Simulation summary

According to DFT-PBEsol, O at the Σ9 (114)[1-10] symmetric tilt grain boundary in bcc Mo (1.19 solute atoms per nm²) (remark: the same calculation in r2SCAN missed its lab check) has a minimum segregation energy over all sites, relative to the most stable bulk Mo site (negative if bound) of -2.35 eV.